DFT results

Compound & System & Method & Remark & Result \\
\hline
bulk GaAs (F-43m) in which 1.56% of the arsenic sites are occupied by selenium (impurity density 3.4×10²⁰ cm⁻³) & periodically repeated neutral dopants, lattice constants fixed at the undoped r2SCAN values, no SOC & TASK on r2SCAN geometries & the same calculation in HSE06 missed its lab check & calculated band-gap change ΔE$_{g}$ for jellium electron doping of the pure host to the same carrier concentration -0.006 eV \\
GaN (P63mc) with S on 2.78% of the N sites (1.2×10²¹ cm⁻³) & periodic array of neutral dopants, at the undoped r2SCAN lattice, no spin-orbit coupling & LAK on r2SCAN geometries & the same calculation in HSE06 missed its lab check & calculated band-gap change ΔE$_{g}$ for jellium electron doping of the pure host to the same carrier concentration -0.022 eV; absorption-edge blueshift for the pristine host with as many added electrons and a uniform compensating background 1.471 eV; optical effective mass for the same electron doping modelled by a uniform neutralising background instead of dopants 0.459 m_0; unscreened Drude plasma energy with the dopants replaced by jellium at the same free-electron density 1.91 eV \\
crystalline silicon (Fd-3m) with 3.9×10²⁰ cm⁻³ of gallium impurities occupying 0.781% of the lattice sites & periodically repeated neutral dopants, lattice constants fixed at the undoped r2SCAN values, no SOC & r2SCAN & the same calculation in HSE06 missed its lab check & calculated hole-induced band gap change in the pristine host (jellium model, equal carrier density) 0.008 eV; optical effective mass of the undoped host with the same number of holes in a jellium background 0.344 m_0; unscreened plasma energy E$_{p}$ of the host crystal with the same hole density compensated by jellium instead of dopant ions 1.25 eV \\
heavily phosphorus-doped 3C-SiC (F-43m) with 0.926% carbon-site substitution (4.5×10²⁰ cm⁻³) & periodically repeated neutral dopants, lattice constants fixed at the undoped r2SCAN values, no SOC & LAK on r2SCAN geometries & the same calculation in HSE06 missed its lab check & calculated band-gap change ΔE$_{g}$ for jellium electron doping of the pure host to the same carrier concentration -0.015 eV; optical effective mass for the same electron doping modelled by a uniform neutralising background instead of dopants 0.336 m_0; unscreened Drude plasma energy with the dopants replaced by jellium at the same free-electron density 1.36 eV \\
4H-SiC (P63mc) with Ga on 2.78% of the Si sites (1.3×10²¹ cm⁻³) & periodic array of neutral dopants, site beside 4 C (hexagonal), at the undoped r2SCAN lattice, site symmetry 3m, no spin-orbit coupling & LAK on r2SCAN geometries & the same calculation in HSE06 missed its lab check; another form is close in energy, and other methods may prefer it & calculated hole-induced band gap change in the pristine host (jellium model, equal carrier density) 0.035 eV; optical effective mass of the undoped host with the same number of holes in a jellium background 1.06 m_0; unscreened plasma energy E$_{p}$ of the host crystal with the same hole density compensated by jellium instead of dopant ions 1.32 eV \\
nitrogen-doped 4H-SiC (P6_3mc) with [N_C] = 7.6×10²⁰ cm⁻³ (1.56% of that sublattice) & dopants: neutral and periodic, site: quasi-cubic, neighbors: 4 Si, lattice: undoped r2SCAN, site symmetry: 3m, SOC: off & LAK on r2SCAN geometries & the same calculation in HSE06 missed its lab check; another form is close in energy, and other methods may prefer it & calculated band-gap change ΔE$_{g}$ for jellium electron doping of the pure host to the same carrier concentration -0.019 eV; optical effective mass for the same electron doping modelled by a uniform neutralising background instead of dopants 0.432 m_0; unscreened Drude plasma energy with the dopants replaced by jellium at the same free-electron density 1.55 eV \\
Si$_{3}$Ge:In (P-4m2, [In] = 2.5×10²⁰ cm⁻³, 2.08% of Ge sites) & ordered alloy, neutral dopants in a periodic supercell, undoped r2SCAN lattice parameters, without SOC & r2SCAN & the same calculation in HSE06 missed its lab check & calculated hole-induced band gap change in the pristine host (jellium model, equal carrier density) 0.005 eV; optical effective mass of the undoped host with the same number of holes in a jellium background 0.317 m_0; unscreened plasma energy E$_{p}$ of the host crystal with the same hole density compensated by jellium instead of dopant ions 1.04 eV \\
bulk GaAs (F-43m) in which 1.56% of the gallium sites are occupied by magnesium (impurity density 3.4×10²⁰ cm⁻³) & periodically repeated neutral dopants, lattice constants fixed at the undoped r2SCAN values, no SOC & r2SCAN & the same calculation in HSE06 missed its lab check & calculated hole-induced band gap change in the pristine host (jellium model, equal carrier density) 0.003 eV; blue shift of the absorption edge of the undoped host at the same hole concentration in jellium 0.287 eV; optical effective mass of the undoped host with the same number of holes in a jellium background 0.397 m_0; unscreened plasma energy E$_{p}$ of the host crystal with the same hole density compensated by jellium instead of dopant ions 1.09 eV \\
2H-WS2 (P63/mmc) with Nb on 2% of the W sites (3.7×10²⁰ cm⁻³) & bulk layered crystal, periodic array of neutral dopants, at the undoped r2SCAN+rVV10 lattice, no spin-orbit coupling & r2SCAN on r2SCAN+rVV10 geometries & the same calculation in HSE06 missed its lab check & calculated hole-induced band gap change in the pristine host (jellium model, equal carrier density) 0.005 eV; optical effective mass of the undoped host with the same number of holes in a jellium background 0.713 m_0; unscreened plasma energy E$_{p}$ of the host crystal with the same hole density compensated by jellium instead of dopant ions 0.843 eV \\
2H-phase WS$_{2}$ (P63/mmc) with 4.17% Nb-for-W substitution (dopant concentration 7.7×10²⁰ cm⁻³) & neutral dopants periodically arranged in the layered bulk, cell fixed to the undoped r2SCAN+rVV10 one, spin-orbit interaction omitted & HSE06 on r2SCAN+rVV10 geometries & this method missed its lab check & calculated hole-induced band gap change in the pristine host (jellium model, equal carrier density) -0.039 eV; optical effective mass of the undoped host with the same number of holes in a jellium background 0.720 m_0; unscreened plasma energy E$_{p}$ of the host crystal with the same hole density compensated by jellium instead of dopant ions 1.21 eV \\
indium-doped P6₃mc ZnO with 2.08% substitution on the zinc sublattice (8.8×10²⁰ dopant atoms/cm³) & periodically repeated neutral dopants, lattice constants fixed at the undoped r2SCAN values, no SOC & HSE06 on r2SCAN geometries & this method missed its lab check & calculated band-gap change ΔE$_{g}$ for jellium electron doping of the pure host to the same carrier concentration -0.105 eV; absorption-edge blueshift for the pristine host with as many added electrons and a uniform compensating background 1.056 eV; optical effective mass for the same electron doping modelled by a uniform neutralising background instead of dopants 0.411 m_0; unscreened Drude plasma energy with the dopants replaced by jellium at the same free-electron density 1.72 eV \\
Zn-site-doped InGaZnO$_{4}$ (R3m, Zr/(Zr + Zn) = 6.25 at.%, N_Zr = 7.7×10²⁰ cm⁻³) & periodically doped crystal, Ga and Zn segregated by layer, neutral dopants, cell held at the pristine r2SCAN size and shape, no spin-orbit interaction & LAK on r2SCAN geometries & the same calculation in HSE06 missed its lab check & calculated band-gap change ΔE$_{g}$ for jellium electron doping of the pure host to the same carrier concentration 0.020 eV; absorption-edge blueshift for the pristine host with as many added electrons and a uniform compensating background 1.433 eV; optical effective mass for the same electron doping modelled by a uniform neutralising background instead of dopants 0.496 m_0; unscreened Drude plasma energy with the dopants replaced by jellium at the same free-electron density 2.06 eV \\
crystalline silicon (Fd-3m) with 9.2×10²⁰ cm⁻³ of gallium impurities occupying 1.85% of the lattice sites & periodically repeated neutral dopants, lattice constants fixed at the undoped r2SCAN values, no SOC & r2SCAN & the same calculation in HSE06 missed its lab check & calculated hole-induced band gap change in the pristine host (jellium model, equal carrier density) 0.019 eV; optical effective mass of the undoped host with the same number of holes in a jellium background 0.373 m_0; unscreened plasma energy E$_{p}$ of the host crystal with the same hole density compensated by jellium instead of dopant ions 1.84 eV \\
oxygen-doped P6₃mc GaN with 2.08% substitution on the nitrogen sublattice (9.2×10²⁰ dopant atoms/cm³) & periodically repeated neutral dopants, lattice constants fixed at the undoped r2SCAN values, no SOC & HSE06 on r2SCAN geometries & this method missed its lab check & calculated band-gap change ΔE$_{g}$ for jellium electron doping of the pure host to the same carrier concentration -0.102 eV; absorption-edge blueshift for the pristine host with as many added electrons and a uniform compensating background 1.250 eV; optical effective mass for the same electron doping modelled by a uniform neutralising background instead of dopants 0.399 m_0; unscreened Drude plasma energy with the dopants replaced by jellium at the same free-electron density 1.78 eV \\
Si3Ge (P-4m2) with Al on 2.08% of the Ge sites (2.5×10²⁰ cm⁻³) & ordered alloy, periodic array of neutral dopants, at the undoped r2SCAN lattice, no spin-orbit coupling & LAK on r2SCAN geometries & the same calculation in HSE06 missed its lab check & calculated hole-induced band gap change in the pristine host (jellium model, equal carrier density) 0.005 eV; optical effective mass of the undoped host with the same number of holes in a jellium background 0.331 m_0; unscreened plasma energy E$_{p}$ of the host crystal with the same hole density compensated by jellium instead of dopant ions 1.02 eV \\
3C-SiC (F-43m) containing 1.8×10²¹ cm⁻³ of substitutional P_C (3.7% of the C sublattice) & periodically repeated neutral dopants, lattice constants fixed at the undoped r2SCAN values, no SOC & r2SCAN & the same calculation in HSE06 missed its lab check & calculated band-gap change ΔE$_{g}$ for jellium electron doping of the pure host to the same carrier concentration -0.016 eV; optical effective mass for the same electron doping modelled by a uniform neutralising background instead of dopants 0.380 m_0; unscreened Drude plasma energy with the dopants replaced by jellium at the same free-electron density 2.55 eV \\